DFT results

Ni5CuGa6 (Cmmm); DFT-r2SCAN; ωp 6.47 eV; RMS Fermi velocity 7.50 ×10⁵ m/s; product of electrical resistivity ρ and carrier mean free path λ 9.09 ×10⁻¹⁶ Ω m²; lowest free-carrier plasma energy 6.11 eV; ωp,max 6.93 eV; figure of merit ρλ along the optimal transport axis 8.25 ×10⁻¹⁶ Ω m²
Y3Au4Al4 (Immm); DFT-r2SCAN; DOS at EF with SOC 0.47 per eV per atom
SrCaSn (Pnma); DFT-r2SCAN; E above hull 0.0 meV/atom; cohesive energy per atom 3.19 eV atom⁻¹; ρ 3.90 g/cm³; heat of formation with spin-orbit effects included -0.809 eV atom⁻¹
ScFe2RuC (P4/mmm); DFT-r2SCAN; L* value 75; redness (a*) 4; CIELAB b* 6; chroma C* 7
ordered Mg0.5Zn0.5Zr3 (P4/mmm); DFT-r2SCAN; DOS(EF) 0.81 per eV per atom
CaMgPtIn (Amm2); DFT-r2SCAN; compression modulus 64 GPa
Ti6GaC3 (P21/m); DFT-r2SCAN; slope of ln(magnetic moment) vs. ln(volume) 0.05; modulus of hydrostatic compression 152 GPa
Ra4Au3 (C2/m); DFT-r2SCAN; VLT (10 nm film) 50 %; energy width ΔE of the hyperbolic window 0.00 eV; mean imaginary part of the interband dielectric function from 800 to 2500 nm 24
Cs2NaBiCl6 (R-3); r2SCAN+rVV10; 5p-projected electron count per Cs site in the occupied bands 6.0; centroid of the occupied Cs 5p PDOS (E_VBM = 0) -6.43 eV; 6s-projected electron count per Bi site in the occupied bands 2.0; centroid of the occupied Bi 6s PDOS (E_VBM = 0) -8.62 eV; 6p-projected electron count per Bi site in the occupied bands 1.8; 3p-projected electron count per Cl site in the occupied bands 5.6
La6SiP2Se3 (C2/m); r2SCAN+rVV10; ωp 3.53 eV; RMS Fermi velocity 6.50 ×10⁵ m/s; product of electrical resistivity ρ and carrier mean free path λ 26.3 ×10⁻¹⁶ Ω m²; lowest free-carrier plasma energy 3.35 eV; ωp,max 3.64 eV; figure of merit ρλ along the optimal transport axis 24.7 ×10⁻¹⁶ Ω m²
KScW2O8 (C2/c); DFT-HSE06; calculated energy band gap 4.70 eV
KLi2AsSe4 (I-42m); r2SCAN+rVV10; electron DOS effective mass 0.51 m₀; effective DOS Nc (T = 300 K) 9.1e+18 cm^-3; energy separation to the next conduction band 2.42 eV; hole mass 1.6 m₀; valence-band density-of-states effective mass 1.5 m₀; effective density of states at the valence band edge at room temperature 4.5e+19 cm^-3